First-principles data

[GGA-PBEsol] ScTi₃N₄ (Pm3̄m), at the lattice parameters of ScAl₃N₄: density of states within about 0.2 eV of the Fermi level = 0.363 states/eV per atom, shear modulus (Hill average) = 211.2 GPa, Young's modulus (Hill average) = 526.8 GPa, elastic constant C11 = 714.5 GPa, elastic constant C12 = 162.9 GPa, elastic constant C44 = 176.6 GPa